Simulation summary

1. triclinic O48SbSr7W16 in P1: r2SCAN+U mass density 7.14 g cm⁻³, E_hull (compound itself excluded from the hull) 100 meV/atom
2. orthorhombic Ag2AuBi2In in Cmcm: r2SCAN+rVV10 mass density 10.79 g cm⁻³, E_hull (compound itself excluded from the hull) 112 meV/atom, cohesive energy per atom 2.96 eV/atom, D(EF) 0.35 per eV per atom
3. tetragonal MnNbPd6 in P4/mmm: r²SCAN mass density 10.81 g cm⁻³, E_hull (compound itself excluded from the hull) -33 meV/atom, cohesive energy per atom 4.73 eV/atom, D(EF) 0.25 per eV per atom
4. rhombohedral Mg3TeO6 (magnesium orthotellurate) in R-3: r²SCAN mass density 4.47 g cm⁻³, E_hull (compound itself excluded from the hull) -49 meV/atom, cohesive energy per atom 4.78 eV/atom [experiment: density = 4.45 g/cm³ (single crystal, X-ray density, X-ray diffraction)]
5. orthorhombic NiSiW in Pnma: r²SCAN mass density 11.95 g cm⁻³, E_hull (compound itself excluded from the hull) 67 meV/atom, cohesive energy per atom 6.12 eV/atom, D(EF) 0.31 per eV per atom
6. tetragonal GePrTi in P4/nmm: r²SCAN mass density 6.25 g cm⁻³, E_hull (compound itself excluded from the hull) 5 meV/atom, D(EF) 0.50 per eV per atom
7. tetragonal Na4Se4Sn in P-421c: r²SCAN mass density 3.59 g cm⁻³, E_hull (compound itself excluded from the hull) -30 meV/atom, cohesive energy per atom 3.06 eV/atom [experiment: Na4Se4Sn (tetragonal): density = 3.607 g/cm³ (single crystal, calculated from X-ray cell)]
8. tetragonal Ag2GeSe4Zn in I-4: r2SCAN+rVV10 mass density 5.69 g cm⁻³, E_hull (compound itself excluded from the hull) 6 meV/atom, cohesive energy per atom 3.24 eV/atom
9. NiAs-type PtSn: r2SCAN+rVV10 mass density 12.99 g cm⁻³, E_hull (compound itself excluded from the hull) -83 meV/atom, cohesive energy per atom 5.41 eV/atom, D(EF) 0.34 per eV per atom [experiment: density = 13.18 g/cm³ (niggliite, nickeline group)]
10. orthorhombic Fe3H3O11P2 in Pbcn: r2SCAN+U mass density 3.62 g cm⁻³, E_hull (compound itself excluded from the hull) 28 meV/atom [experiment: density = 3.35 g/cm³ (kryzhanovskite, calculated from X-ray cell)]
11. orthorhombic bismuth triborate: r²SCAN mass density 6.35 g cm⁻³, E_hull (compound itself excluded from the hull) -18 meV/atom, cohesive energy per atom 6.10 eV/atom [experiment: BiB3O6 (α, C2): density = 5.033 g/cm³ (single crystal)]
12. LaPdSn2 in Cmcm: r²SCAN mass density 7.90 g cm⁻³, E_hull (compound itself excluded from the hull) -4 meV/atom, cohesive energy per atom 4.49 eV/atom, D(EF) 0.42 per eV per atom
13. monoclinic Gd12Nb3O28P in C2/m: r²SCAN mass density 7.51 g cm⁻³, E_hull (compound itself excluded from the hull) 61 meV/atom, cohesive energy per atom 6.88 eV/atom
14. DyNi5P2 in Immm: r²SCAN mass density 8.47 g cm⁻³, E_hull (compound itself excluded from the hull) 10 meV/atom, D(EF) 0.73 per eV per atom
15. rhombohedral Be17Ti2 in R-3m: r²SCAN mass density 2.48 g cm⁻³, E_hull (compound itself excluded from the hull) -36 meV/atom, cohesive energy per atom 4.10 eV/atom, D(EF) 0.19 per eV per atom [experiment: density = 2.46 g/cm³ (rhombohedral, X-ray density)]
16. hexagonal Ge3LaRh6Si in P-6m2: r²SCAN mass density 9.79 g cm⁻³, E_hull (compound itself excluded from the hull) -27 meV/atom, cohesive energy per atom 5.68 eV/atom, D(EF) 0.35 per eV per atom